crystal; space group; functional; result
Zr2VIr3; P63/mmc; r2SCAN; "imaginary part of the interband dielectric function at 0.5 eV 71; imaginary part of the interband dielectric function at 0.75 eV 41; imaginary part of the interband dielectric function at 1 eV 34; imaginary part of the interband dielectric function at 1.25 eV 33; imaginary part of the interband dielectric function at 1.5 eV 38; imaginary part of the interband dielectric function at 2 eV 34"
AsBeGeP; #9; GW (G₀W₀@r2SCAN); calculated energy band gap 1.59 eV